When a Zn_{Mg} center in Mg₂WRh₃ [P4/mmm] (substituted fraction x = 1/8) is calculated with hybrid DFT (HSE06), the D(E) averaged from about 0.4 eV below to about 0.4 eV above E_F is 0.444 states/eV per atom.
When a neutral V_{O} center (5-fold site) in LaNiO₃ [Imma] (supercell size: 40 atoms) is calculated with DFT (PBEsol), the D(E) averaged from about 0.4 eV below to about 0.4 eV above E_F is 0.438 states/eV per atom, the net spin magnetic moment per cell is 0.000 μ_B and the maximum atom-resolved spin moment is 0.000 μ_B.
We ran DFT (PBEsol) on a neutral H interstitial in Ir2Ga [P2/m] (24-atom cell) and found that its D(E) averaged from about 0.4 eV below to about 0.4 eV above E_F is 0.511 states/eV per atom.
We ran HSE06+D3(BJ) on a neutral S-on-Se antisite (site 2 of 3) in TaW3S2Se6 [P-6m2] (48-atom cell) and found that its D(E) averaged from about 0.4 eV below to about 0.4 eV above E_F is 0.143 states/eV per atom.
We ran DFT-LDA on CoAgSb₂ [P-3m1] and found that its D(E) averaged from about 0.4 eV below to about 0.4 eV above E_F is 0.697 states/eV per atom.
When Ag₄Zn₂Al [Cmmm] is calculated with hybrid DFT (HSE06) (remark: doubtful), the D(E) averaged from about 0.4 eV below to about 0.4 eV above E_F is 0.231 states/eV per atom.
When V₂Te₃ [R-3] is calculated with BEEF-vdW (remark: not the ground state), the D(E) averaged from about 0.4 eV below to about 0.4 eV above E_F is 0.863 states/eV per atom, the DOS spin polarization near E_F is 87.23 % and the maximum atom-resolved spin moment is 2.120 μ_B.
We ran r2SCAN+SOC on SrAgCu₂Sb₂ [P-3m1] and found that its D(E) averaged from about 0.4 eV below to about 0.4 eV above E_F is 0.391 states/eV per atom.
When BaLaTe₂ [P4/mmm] is calculated with HSE12, the D(E) averaged from about 0.4 eV below to about 0.4 eV above E_F is 0.354 states/eV per atom.
We ran optB86b-vdW on Pd9Sn2Bi [P4/mmm] and found that its D(E) averaged from about 0.4 eV below to about 0.4 eV above E_F is 0.361 states/eV per atom.
When Zr₄NbC₄ [I4/m] is calculated with DFT (r2SCAN), the D(E) averaged from about 0.4 eV below to about 0.4 eV above E_F is 0.403 states/eV per atom.
When a Zr_{Ca} center in Ca₂PtAu [Fm-3m] (substituted fraction x = 1/16) is calculated with DFT (PBEsol), the D(E) averaged from about 0.4 eV below to about 0.4 eV above E_F is 0.472 states/eV per atom.
When Ti substituting for Al in Co2FeAl [Fm-3m] (1 in 8) is calculated with DFT (r2SCAN) (remark: doubtful), the D(E) averaged from about 0.4 eV below to about 0.4 eV above E_F is 0.288 states/eV per atom, the DOS spin polarization near E_F is 27.84 %, the net spin magnetic moment per cell is 41 μ_B and the maximum atom-resolved spin moment is 3.015 μ_B.
When Nb substituting for Ta in TaSi3C4 [Amm2] (1 in 4) is calculated with r2SCAN+SOC, the D(E) averaged from about 0.4 eV below to about 0.4 eV above E_F is 0.258 states/eV per atom.
When a neutral V_{Co} center (next to 4 Al, 4 Co and 4 W) in TiWCo₃Al₃ [P-4m2] (supercell size: 32 atoms) is calculated with DFT (PBEsol) (remark: doubtful), the D(E) averaged from about 0.4 eV below to about 0.4 eV above E_F is 0.939 states/eV per atom, the DOS spin polarization near E_F is 3.13 %, the net spin magnetic moment per cell is 0.304 μ_B and the maximum atom-resolved spin moment is 0.949 μ_B.
We ran DFT (PBEsol) on YRu₂Zn₂C [P4/mmm] and found that its D(E) averaged from about 0.4 eV below to about 0.4 eV above E_F is 0.477 states/eV per atom, its isotropic shear modulus μ (Hill approximation) is 90.73 GPa, its Hill Young's modulus E_H is 232.4 GPa, its elastic stiffness constant C11 is 391.0 GPa, its elastic stiffness constant C12 is 97.05 GPa and its elastic stiffness constant C13 is 102.0 GPa.
When a Zn_{Al} center (4-fold site) in Y₂Cu₄GaAl₃ [C222] (substituted fraction x = 1/9) is calculated with HSE12s, the D(E) averaged from about 0.4 eV below to about 0.4 eV above E_F is 0.425 states/eV per atom.
We ran r2SCAN+SOC on C15 TiCo₂ and found that its D(E) averaged from about 0.4 eV below to about 0.4 eV above E_F is 1.326 states/eV per atom.
We ran MS-B86bl on WRuCuNi [Pmmm] and found that its D(E) averaged from about 0.4 eV below to about 0.4 eV above E_F is 0.700 states/eV per atom.
When a neutral V_{Pd} center in PdSbF₆ [Fm-3m] (supercell size: 32 atoms) is calculated with hybrid DFT (HSE06) (remark: doubtful: the run may have ended in a false, metastable or unconverged electronic or spin state), the D(E) averaged from about 0.4 eV below to about 0.4 eV above E_F is 0.250 states/eV per atom.
When IrCoCuSi [F-43m] is calculated with r2SCAN+rVV10+SOC, the D(E) averaged from about 0.4 eV below to about 0.4 eV above E_F is 0.568 states/eV per atom.
When P substituting for Te in Hf3Te [P1] (1 in 8) is calculated with DFT (PBEsol), the D(E) averaged from about 0.4 eV below to about 0.4 eV above E_F is 0.684 states/eV per atom.
We ran PBEsol+SOC on NdPt5 [P6/mmm] and found that its D(E) averaged from about 0.4 eV below to about 0.4 eV above E_F is 1.531 states/eV per atom, its maximum atom-resolved spin moment is 2.936 μ_B and its largest magnitude of the atomic orbital moment μ_L is 1.557 μ_B.
When Fe substituting for Ni in YbNi2B2C [I4/mmm] (25% Fe) is calculated with r2SCAN+SOC (remark: doubtful: the average over energy may be far from the value at the Fermi level itself, and can even change the other way), the D(E) averaged from about 0.4 eV below to about 0.4 eV above E_F is 1.608 states/eV per atom.